Compound & Symmetry & Case & Functional & Remark & γ_surf [J m-2] \\
\hline
MgZnO2(110) & P4/mmm & 4.2 Å film & PBE+D3 & doubtful: it includes the strain energy of another functional's geometry & 1.14 \\